* Pd₂In₂Al (P3̄m1, trigonal): r2SCAN electrons per atom (filled shells, Al 3p) 2.0, band centre from the Fermi level (filled shells, Al 3p) -3.82 eV